Calculated properties

- TiSi₂(001) (Strukturbericht C54, clean surface), F atom (in F3S; bonded to S; F-S 1.59 Å; one of 2 alike) of reacted SF6 (split into F3S (on Si) and 3 × F (on Ti)), 0.64 nm⁻² coverage: r²SCAN ΔSCF on r²SCAN+rVV10 geometries (remark: its lab check passed, but had no case like this; the thin slab distorts; the surface is metastable, as it has a lower form; other products may be lower) E_B(F 1s) (E_F = 0, calibrated to one experimental line) 686.38 eV
- indium gallium zinc oxide (P2/m, #10), native O interstitial neighboring a H interstitial, Ga and Zn ordered in rows, charge -1, C1 but nearly Cs symmetry, local vibrational mode: the highest of 4 found about its light atoms, mainly a stretch of O-H: DFT-r2SCAN (remark: the defect has a further local mode, which wasn't calculated) deuterium isotopic shift Δν in the harmonic approximation (D substituted for the defect H) -1037.5 cm^-1, harmonic frequency ratio r = ω(H)/ω(D) for deuterium substitution of the defect's hydrogen 1.377, harmonic ¹⁶O → ¹⁸O isotope shift for the defect O atom -11.4 cm^-1
- α-quartz SiO2 (P3221), interstitial F, charge +1, atom: Si with 4 O at 1.58 to 1.79 Å, 2.6 Å from the defect: HSE06 ΔSCF on r²SCAN geometries (remark: such values missed their lab check; metastable, as the same atoms form a lower defect; a lower, rearranged state exists; the frozen core may make Si's shifts 10 to 20% too large) Si 2p XPS chemical shift relative to the defect-free host 1.92 eV
- amorphous In-Ga-Zn-O (In:Ga:Zn = 2:2:1), 28 In atoms, undefected host, quenched structure no. 7: r²SCAN with semicore states (remark: such values missed their lab check, which had only other elements; a learned potential made the glass) mean absolute ¹¹⁵In quadrupolar coupling constant C_Q over all sites 239 MHz, mean abs(C_Q) of ¹¹⁵In (9 sites, In–O CN = 5) 315 MHz, mean abs(C_Q) of ¹¹⁵In (18 sites, In–O CN = 6) 196 MHz